Computed values

Within HSE06 at r²SCAN's lattice, C on As's site next to interstitial H in CuAu-I ordered InGaAs2 (P-4m2) (In and Ga in alternate (001) planes (the real alloy is mostly random), charge 0, Cs symmetry, local vibrational mode: the 2nd highest of 6, a bend or wag of H across its bond to C) (remark: the structure may be metastable in r2SCAN) is found to have a harmonic wavenumber (64-site cell, one k-point) of 850 cm-1.

Within rev-vdW-DF2, the band of the bend of OH bonded to Si (mixed with the C-C stretch of CH3 bonded to C; rock of CH3 bonded to C; 2 modes per cell) at the reacting site after the step O-SiMe3* + AlMe2(OiPr) → O-AlMe(OiPr)* + SiMe4 (earlier: SiMe3(NMe2) binds at O-H and loses NMe2 as HNMe2) on α-cristobalite SiO₂(101) surface with 4.9 single silanol groups per nm² (1.6 nm² cell) (remark: such values missed their lab check in r2SCAN+rVV10; the product may have lower forms) is found to have a harmonic wavenumber (intensity-weighted mean) of 1132 cm-1.

Si on Hf's site next to Ta on Hf's site in HfO2 (Pca21) (charge +1, C1 symmetry, local vibrational mode: the 3rd highest of 3) was studied in r2SCAN meta-GGA (remark: its lab check passed, but had no case like this; the structure may be metastable in r2SCAN; may lie within the host's longitudinal optical band), where its harmonic wavenumber equals 809 cm-1 and its harmonic wavenumber (³⁰Si in place of ²⁸Si at the defect's Si) equals 800 cm-1.

The band of the symmetric C-H stretch of CH3 bonded to Ge (one mode per cell) at the reacting site after the step GeH3CH3(g) → GeH2CH3* + H* (at the two atoms of one dimer (bare Si and bare Si)) on bare Si(001)-2×1 (2.4 nm² cell) was studied in GGA-PBEsol (remark: the product may have lower forms), where its harmonic wavenumber equals 2959 cm-1.

Within rev-vdW-DF2, the band of the antisymmetric C-H stretch of CH3 bonded to In (4 modes per cell) at the reacting site after the step InMe3 → InMe2* + Me* on Ru(0001), with a quarter layer of O in hcp hollows (2×2) (1.0 nm² cell) (remark: such values missed their lab check in r2SCAN+rVV10; the product may have lower forms) is found to have a harmonic wavenumber (intensity-weighted mean) of 3054 cm-1.

Within PBEsol at r²SCAN's lattice, O-site N complexed with an Y-site vacancy in cubic yttria (Ia-3, cubic) (charge +1, C1 symmetry, local vibrational mode: the 3rd highest of 3 found about its light atoms) (remark: its lab check passed, but had no case like this; the defect has a further local mode, which wasn't calculated; may lie within the host's longitudinal optical band) is found to have a harmonic wavenumber of 627 cm-1.

Within RPBE at r²SCAN's lattice, B on Si's site next to interstitial O in 4H-SiC (P63mc) (4H polytype, charge 0, C1 but nearly Cs symmetry, local vibrational mode: the 2nd highest of 3) is found to have a harmonic wavenumber of 1043 cm-1.

Within GGA-PBEsol, the band of the umbrella of CH3 bonded to C (mixed with the wag of CH2 bonded to C and N; 2 modes per cell) at the reacting site before the step O-SiH2(NEt2)* + H2O → O-SiH2(OH)* + HNEt2 (earlier: SiH2(NEt2)2 binds at O-H and loses NEt2 as HNEt2) on amorphous InGaZnO₄ surface with 6.9 OH groups per nm² (1.2 nm² cell) (remark: such values missed their lab check in r2SCAN+rVV10; one small patch, and a learned potential made the glass) is found to have a harmonic wavenumber (intensity-weighted mean) of 1335 cm-1.

Within GGA-PBEsol, the band of the S-H stretch of hydrogen-bonded SH2 bonded to Zn (the lower in wavenumber of 2 such; one mode per cell) at the reacting site before the step S-H* + MoO2Cl2 → S-MoO2Cl* + HCl on zinc-blende ZnS(110), with one H2S for each top Zn, a third of them split into SH and H (1.2 nm² cell) is found to have a harmonic wavenumber of 1997 cm-1.

The band of the Si-N stretch of NH2 bonded to Si (mixed with the motion of the slab's own bonds; 6 modes per cell) at the reacting site before the step N-MoF5* + N2H4 → N-MoF4(NHNH2)* + HF (earlier: MoF6 binds at N-H and loses F as HF; one surface proton had also moved) on β-Si₃N₄(0001) covered with NH₂ (6.0 nm⁻²) and NH (6.0 nm⁻²) (1.5 nm² cell) was studied in GGA-PBEsol (remark: such values missed their lab check in r2SCAN+rVV10; less sure, as it couples to atoms that were held), where its harmonic wavenumber (intensity-weighted mean) equals 850 cm-1.

O-site N in C-type scandia (charge +2, C1 symmetry, local vibrational mode: the only one, mainly a stretch of O-N) was studied in PBEsol at r²SCAN's lattice (remark: its lab check passed, but had no case like this), where its harmonic wavenumber equals 1059 cm-1.

La-site Ge complexed with O-site N in hexagonal lanthana (charge 0, at a 4-fold site of O, C1 but nearly Cs symmetry, further mode above the host's phonon bands: the highest of 2, largest on an O with 1 Ge, 3 La, 5 O and 1 N as neighbours) was studied in r2SCAN meta-GGA, where its harmonic wavenumber equals 656 cm-1.